Computed values

Within PBEsol, Ga2SbP2As in Pmm2 (on the lattice of Ga2AlP2As) is found to have a density of states within about 0.4 eV of the Fermi energy of 0.451 states/eV per atom.
Within vdW-DF-C09, RbAuF6 in R-3 (remark: without LO-TO splitting) is found to have a highest Γ-point phonon frequency of 597 cm-1.
Within HSE06, NpAsS in P4/nmm (+1.5% biaxial (001) strain at constant perpendicular cell length) is found to have a theoretical band-gap energy of 0.00 eV.
Within r2SCAN, A15 V3Au in Pm-3n (+1.5% biaxial strain in the (111) plane) is found to have a density of states within about 0.2 eV of the Fermi energy of 1.589 states/eV per atom and a mean biaxial stress (tension positive) of 3.704 GPa.